DFT results

crystal  space group  system  expt.  method  E_form [eV per atom]
tetragonal Cr1 Cs2 Te2  #132  -  -  r2SCAN  -0.9
Cs2NaMnCl6  I4/mmm  -  -  r2SCAN+U  -1.9
monoclinic As1 Cs1 F4  #5  -  -  r2SCAN+rVV10  -2.6
triclinic Co3 F5 O1  #1  -  -  PBE+U  -2.0
CdRh2O4  Fd-3m  -  -  r2SCAN  -1.1
monoclinic Cd2 Fe3 Mg1 O8  #12  -  -  r2SCAN+U  -1.7
hexagonal Ge1 Na1 Zn1  #194  -  -  r2SCAN  -0.1
orthorhombic Cu1 F4 K1  #63  -  -  HSE06  -2.0
trigonal C2 Fe1 N2  #162  -  -  r2SCAN+rVV10  0.2
monoclinic Cl3 H5 Si2  #4  -  -  r2SCAN+D4  -0.6
tetragonal Cu2 Eu1 Sb2  #129  -  -  r2SCAN  -0.5
orthorhombic Mg2 Po1 Te1  #55  -  -  r2SCAN+rVV10  -0.9
orthorhombic Bi1 Cu1 Ra2 Se4  #36  -  -  r2SCAN+rVV10  -1.3
Ta5Hg  P4/mmm  no spin  -  r2SCAN+rVV10  0.1
orthorhombic As2 Ba2 Zn1  #72  -  -  HSE06  -1.1
rhombohedral F6 Ni1 Zr1  #148  -  -  r2SCAN+U  -3.4
hexagonal Br1 Eu1 N1 Sr1  #186  -  -  r2SCAN  -1.5
tetragonal Al1 K1 O4 Si1  #82  -  Al1 K1 O4 Si1 (kalsilite, P63): formation enthalpy -2111.8 kJ/mol (298 K)  r2SCAN  -3.0
monoclinic Cl6 Na3 V1  #14  -  -  PBE  -1.6
CdFe2S4  Pc  -  -  r2SCAN  -0.6
hexagonal C3 Ge1 Ta2 W2  #194  spin-paired calculation  -  r2SCAN  -0.3
cubic Ba2 H6 Na1 Re1  #225  -  -  r2SCAN  -0.4
Cs5V3F11  C2/m  -  -  r2SCAN+U  -3.0
tetragonal Ba1 Hf2 O5  #140  -  -  r2SCAN  -3.5
monoclinic Ba1 Cu1 Te2  #14  -  -  r2SCAN  -1.0
hexagonal As1 Mn2 P1  #187  -  -  r2SCAN  -0.5
monoclinic Fe1 La2 O5  #11  -  -  r2SCAN+U  -2.9
orthorhombic B1 N1 Nb2  #63  -  -  r2SCAN  -1.1
hexagonal Fe3 Ga2 Si1 Zr3  #189  -  -  PBE  -0.5
trigonal F6 Mn1 Si1  #163  -  -  r2SCAN+U  -3.3
hexagonal As1 Be1 Li1  #194  -  -  r2SCAN+rVV10  -0.5
cubic B1 Ni1  #225  -  B1 Ni1 (orthorhombic, Cmcm): formation enthalpy -46.4 kJ/mol, or -0.24 eV/atom (298 K)  PBE  0.3